{"formula": "molybdenum (Mo)", "sg": "Im-3m, #229", "case": "neutral lattice vacancy (VMo), 32-atom supercell, referenced to the pure elements", "xc": "GGA-PBE", "remark": "doubtful", "defect formation energy [eV]": 2.74, "lab value": "Mo (bcc, Im-3m): vacancy formation energy 3.24 eV (quenched resistivity)"}
{"formula": "Pd", "sg": "Fm-3m", "case": "(001) surface, 7.7 Å film", "xc": "GGA-PBEsol", "surface energy [J/m²]": 1.93, "lab value": "Pd (fcc, Fm-3m): mean surface energy 2.1 J/m²"}
{"formula": "In₄SiGe₃O₁₄", "sg": "R-3m, #166", "xc": "r2SCAN0", "calculated energy gap [eV]": 3.88}
{"formula": "WMoTe₄", "sg": "Pm, #6", "case": "2D form, N = 2 layers", "xc": "optB88-vdW", "WF [eV]": 4.48}
{"formula": "InGaSeTe", "sg": "R3m", "case": "sheet, 2 layers", "xc": "HSE06@PBE", "remark": "doubtful", "E_vac − E_VBM [eV]": 5.16}
{"formula": "Be2Mn", "sg": "P63/mmc", "xc": "rVV10", "DOS near EF (about ±0.4 eV) [states/eV per atom]": 0.652}
{"formula": "(110) BeZnO₂ surface", "sg": "I-42d, #122", "case": "film 6.1 angstroms in thickness", "xc": "HSE06@PBE", "calculated minimum vertical band gap [eV]": 4.666}
{"formula": "(100) IrSnO₄ surface", "sg": "Cmmm, #65", "case": "film 10.0 angstroms in thickness", "xc": "GGA-PBE", "WF [eV]": 6.51}
{"formula": "(100) Hg₃S₂Se surface", "sg": "I-4m2, #119", "case": "film 4.2 angstroms in thickness", "xc": "GGA-PBE", "E_vac − E_VBM [eV]": 5.30}
{"formula": "SnSi5", "sg": "P3m1", "xc": "HSE06@PBE", "calculated minimum vertical band gap [eV]": 1.045}
{"formula": "Co₃Pd₄", "sg": "C2/m, #12", "xc": "DFT-LDA", "DOS near EF (about ±0.2 eV) [states/eV per atom]": 1.060, "spin polarization around the Fermi energy [%]": -69.61, "largest local spin magnetic moment μ_spin [Bohr magnetons]": 1.831}
{"formula": "Zr₃GeO₈", "sg": "I-42m, #121", "case": "Sc-for-Zr substitution (ScZr) (8-fold site), 1-in-6 replacement", "xc": "GGA-PBEsol", "energy of substitution [eV]": 2.74}
{"formula": "(11-20) NaNCO surface", "sg": "R3m, #160", "case": "film 5.2 angstroms in thickness", "xc": "HSE06@PBE", "E_vac − E_VBM [eV]": 6.98}
{"formula": "TiSn2S6", "sg": "C2/m", "case": "sheet, 1 layer", "xc": "DFT-LDA", "E_vac − E_VBM [eV]": 6.49}
{"formula": "BiSbSTe₂", "sg": "R3m, #160", "xc": "PET-MAD-S 1.6+D3(BJ) (machine-learned potential)", "elastic constant C44 [GPa]": 19.92}
{"formula": "MgCdZnO₃", "sg": "Cm, #8", "xc": "SevenNet-l3i5+D3(BJ) (machine-learned potential)", "bulk modulus [GPa]": 116}
{"formula": "TiW₃Fe₈", "sg": "P3m1, #156", "xc": "PET-OMat-S (machine-learned potential)", "bulk modulus [GPa]": 176}
{"formula": "(110) NiCuAl₂ surface", "sg": "P4/mmm, #123", "case": "film 4.1 angstroms in thickness", "xc": "revPBE", "remark": "doubtful: it includes the strain energy of another functional's geometry", "surface energy [J/m²]": 1.16}
{"formula": "TaWGe2Si2", "sg": "C2/m", "case": "(100) surface, 16.4 Å film", "xc": "r²SCAN", "DOS near EF (about ±0.2 eV) [states/eV per atom]": 0.449}
{"formula": "Mg2TiSiO6", "sg": "R3", "case": "neutral Mg-on-Ti antisite, 40-atom cell", "xc": "RPBE", "calculated widest DOS gap near the Fermi level EF [eV]": 3.249, "calculated E_LUMO − E_HOMO [eV]": 0.000}
{"formula": "GeSi₂N₄", "sg": "Pm, #6", "case": "C-for-N substitution (CN) (site 3 of 8), 6.25% C doping", "xc": "GGA-PBE", "lattice constant a [Å]": 7.864, "lattice parameter b [Å]": 3.005, "cell length c [Å]": 7.834, "⟨dNN⟩ (dopant site, 3-fold coordination) [Å]": 1.833, "volumetric strain based on volume per atom [%]": 1.339}
{"formula": "NiPtAl₁₄", "sg": "Cmmm, #65", "xc": "r²SCAN", "DOS near EF (about ±0.4 eV) [states/eV per atom]": 0.333, "ΔH_mix relative to NiAl₇ (C2/m) and PtAl₇ (C2/m) [meV per atom]": 1.964}
{"formula": "barium calcium tungstate (Ba₂CaWO₆)", "sg": "I4/m, #87", "case": "neutral vacancy on the Ba sublattice (VBa), 30-atom supercell, referenced to the pure elements", "xc": "DFT-LDA", "defect formation energy [eV]": 9.52}
{"formula": "K₂CuAs", "sg": "Cmcm, #63", "xc": "GGA-PBE", "lattice constant a [Å]": 10.15, "lattice parameter b [Å]": 7.622, "cell length c [Å]": 5.960, "density ρ [g/cm3]": 3.121, "mean NN distance [Å]": 2.892, "smallest interatomic separation [Å]": 2.357}